Task: estimate the r²SCAN result for BiRuS [Pc].
Answer: net magnetic moment μ 0.0 μ_B/atom

Task: estimate the r2SCAN+rVV10 result for monoclinic Sc11Te16 [P2/m].
Answer: net magnetic moment μ 0.0 μ_B/atom

Q: What does r2SCAN+U give for rhombohedral TiGeO3 [R-3]?
A: The net magnetic moment μ is 0.0 μ_B/atom.

Q: What does r²SCAN give for trigonal WSiP3 [P-3m1]?
A: The net magnetic moment μ is 0.0 μ_B/atom.

Q: What does r²SCAN give for orthorhombic RuGa2 [Fddd]?
A: The net magnetic moment μ is 0.0 μ_B/atom.

Q: What does r2SCAN+rVV10 give for triclinic Cs7InAs8S16 [P1]?
A: The net magnetic moment μ is 0.0 μ_B/atom.

Q: What does GGA-PBEsol give for orthorhombic LiHf3NiPt2AlSn2 [Imm2]?
A: The net magnetic moment μ is 0.0 μ_B/atom.

Q: What does r²SCAN give for Ba2CaO2I2 [I4/mmm]?
A: The net magnetic moment μ is 0.0 μ_B/atom.

Task: estimate the r²SCAN result for rhombohedral Mg7Zn8Os(CO3)16 [R-3].
Answer: net magnetic moment μ 0.0 μ_B/atom

Q: What does r2SCAN+rVV10 give for β-Ag2MoO4?
A: The net magnetic moment μ is 0.0 μ_B/atom.

Task: estimate the r2SCAN0 result for orthorhombic Ba7Ca8GeO16 [Pmn2_1].
Answer: net magnetic moment μ 0.0 μ_B/atom

Q: What does r²SCAN give for BaZrAs2 [R-3m]?
A: The net magnetic moment μ is 0.0 μ_B/atom.

Q: What does r²SCAN give for tetragonal TiCoGa5 [I4/mmm]?
A: The net magnetic moment μ is 0.0 μ_B/atom.

Q: What does r2SCAN+rVV10 give for tetragonal Ti2SnO6 [I4_1/amd]?
A: The net magnetic moment μ is 0.0 μ_B/atom.

Q: What does HSE06 give for Tutton salt K2Zn(SeO4)2·6H2O?
A: The net magnetic moment μ is 0.0 μ_B/atom.

Task: estimate the r²SCAN result for cubic Ga5Sb3O12 [Ia-3d].
Answer: net magnetic moment μ 0.0 μ_B/atom

Q: What does r2SCAN+rVV10 give for orthorhombic Y3Ge5Br [Pmmn]?
A: The net magnetic moment μ is 0.0 μ_B/atom.

Q: What does r²SCAN give for orthorhombic PrCo2Ga [Pmma] (remark: 4f moments left out; the magnetic order is undecided)?
A: The net magnetic moment μ is 0.9 μ_B/atom.

Task: estimate the r²SCAN result for ScAlF6 [Fm-3m].
Answer: net magnetic moment μ 0.0 μ_B/atom

Q: What does HSEsol give for Na20Ag4Ge8PoSe27 [P1]?
A: The net magnetic moment μ is 0.0 μ_B/atom.

Task: estimate the r2SCAN+rVV10 result for orthorhombic BaCaLuSn2Se [Pmmn].
Answer: net magnetic moment μ 0.0 μ_B/atom

Q: What does r²SCAN give for AgSc(CO3)2 [P63/m]?
A: The net magnetic moment μ is 0.0 μ_B/atom.

Task: estimate the r²SCAN result for orthorhombic Co2CrN3 [Imm2].
Answer: net magnetic moment μ 0.0 μ_B/atom

Task: estimate the r2SCAN+rVV10 result for cubic Li4TaCu3P4 [P-43m].
Answer: net magnetic moment μ 0.0 μ_B/atom

Task: estimate the r²SCAN result for orthorhombic Mn3WN4 [Pmn2_1].
Answer: net magnetic moment μ 0.0 μ_B/atom

Q: What does r²SCAN give for Ra4TiO6 [Amm2]?
A: The net magnetic moment μ is 0.0 μ_B/atom.

Task: estimate the r²SCAN result for orthorhombic SrUPt2 [Pmmn].
Answer: net magnetic moment μ 0.0 μ_B/atom

Q: What does r²SCAN give for orthorhombic WRe5Ga6Si6 [Pmm2]?
A: The net magnetic moment μ is 0.0 μ_B/atom.

Task: estimate the r²SCAN result for cubic Y2Ir6Si [Fm-3m].
Answer: net magnetic moment μ 0.0 μ_B/atom

Task: estimate the r²SCAN result for rhombohedral Ag21Hg3Si7BO32 [R3] (remark: the magnetic order is undecided).
Answer: net magnetic moment μ 0.1 μ_B/atom

Q: What does r2SCANh give for B3 SrS?
A: The net magnetic moment μ is 0.0 μ_B/atom.

Task: estimate the r2SCAN+rVV10 result for orthorhombic RaHfTe3 [Cmcm].
Answer: net magnetic moment μ 0.0 μ_B/atom